{"compound": "Mo", "space_group": "Im-3m", "system": "F-F pair (F off-centre on a vacant Mo site), 108-site supercell", "method": "DFT-r2SCAN", "remark": "the two sharing one site, which wasn't tried, may be lower", "pair separation r(F–F) for the most stable structure identified [Å]": 2.32}